FeCeSi (P4/nmm, No. 129)
functional: DFT-PBEsol
V/N: 17.4 Å³ per atom

Al₃GaB₂N₆ (Cm, No. 8), Pb dopant on an Al site (site 3 of 3), 1 in 9
functional: DFT (LDA)
calculated widest DOS gap near the Fermi level EF: 1.905 eV
calculated gap between the highest occupied and lowest unoccupied levels: 0.157 eV

Mg₂SrN₂ (112̄0) surface (P3̄m1, No. 164), 3.6 Å film
functional: DFT (LDA)
electron affinity (EA): 2.91 eV

WGeSi (001) surface (Cmcm, No. 63), 11.5 Å film
functional: rSCAN
work function Φ: 4.41 eV

TiSTe (P3m1, No. 156), sheet, 4 layers
functional: DFT-r2SCAN
remark: doubtful
work function Φ: 5.18 eV

zeta′-SnAu₅, neutral Sn vacancy, 24-atom cell
functional: DFT-PBE
avg. 1NN radial relaxation around the defect (+ outward, − inward): -0.085 angstrom
largest atomic shift in the host crystal: 0.095 angstrom

In2Ga2As3Sb (R3m), (11-20) surface, 10.6 Å film
functional: DFT-r2SCAN
electron affinity (EA): 4.04 eV

SnTiS₂Te₂ (P3m1, No. 156), Ga dopant on a Sn site, 1 in 4
functional: r2SCAN+D3(BJ)
a-axis length: 3.681 angstrom
c-axis lattice parameter: 12.84 angstrom
mean dopant–neighbour distance over the 3 closest atoms: 2.406 angstrom
relative change in volume per atom: -2.188 %

SnCd₂O₄ (Pbam, No. 55)
functional: DFT-PBEsol
calculated bandgap energy: 0.46 eV

Hf₃SeS₄Te, sheet
functional: DFT-r2SCAN
electron affinity (EA): 4.95 eV

NbAlO₄ (Pnc2, No. 30)
functional: MACE-MPA-0+D3(BJ) (machine-learned potential)
V/N: 10.3 Å³ per atom

C11b NbSi₂ (001) surface, 12.3 Å film
functional: DFT-PBE
calculated bandgap energy: 0.00 eV
expt.: bulk NbSi2 (phase not stated): band gap = 0 eV (metallic, no gap)